First-principles data

formula	symmetry	observed	theory	remark	theoretical bandgap [eV]
KTlNpCl6	P-31c	-	HSE06	-	3.14
V10Ga6N	P-31m	-	r²SCAN	-	0.00
C16H16O2	P21/c	-	HSE06	-	1.54
SrCa3Mn2O8	P4mm	-	HSE06	-	2.48
KLiSeF6	P312	-	HSE06	-	5.68
C9H9Cl2N3O3S	P-1	-	HSE06	-	5.00
C8H10ClNO3	P-1	-	HSE06	-	3.74
Rb3K3SrI8	R-3m	-	r2SCAN+rVV10	-	4.59
K3VO(CO3)(O2)2	Cm	-	HSE06	-	4.18
Mg2GaVO6	R3	-	HSE06	-	3.64
LaIrInGa4	P4/mmm	-	r²SCAN	-	0.00
RbDy2Cl7	Pnma	-	r2SCAN+rVV10	4f levels left out	4.91
NaCdPuCl6	P-31c	-	HSE06	-	3.68
Pb2VO(AsO4)2	P21/c	-	r2SCAN+U	-	1.34
RaCeBr4	C2/c	-	HSE06	-	0.93
Rb3NaU3Se8	C2/m	-	HSE06	-	2.23
Ra3SrPo4	Cmmm	-	HSE06	-	2.17
KAgCeCl6	P-31c	-	HSE06	-	2.08
Cs4B9Se9	P-1	-	HSE06	-	3.32
BaSrNiWO6	F-43m	-	HSE06	-	4.55
Cs2Y2PuS6	C2/m	-	HSE06	-	2.18
K2TlUTe4	P2/m	-	r2SCAN+rVV10	-	0.00
KHf2Te4	C2/m	-	r2SCAN+rVV10	-	0.00
Ta3Si	P42/n	Ta3Si (A15, Pm-3n): band gap = 0 eV (a metal, no gap)	r²SCAN	-	0.00
CuGaCrO4	P4122	-	r2SCAN+U	-	0.86
half-Heusler TaRuSb	-	-	HSE06	-	1.30
LiGd2MoO6	C2/m	-	HSE06	-	1.90
PtSbS4	C2/m	-	r2SCAN+rVV10	-	0.00
SrIn2P2	P63/mmc	-	GW (G₀W₀@r2SCAN)	-	1.12
C6H8N12Zn	P-1	-	HSE06	-	4.52
C7H17Cl3NOTa	P-1	-	HSE06	-	4.24
LiY2CrO6	P21/c	-	HSE06	-	2.07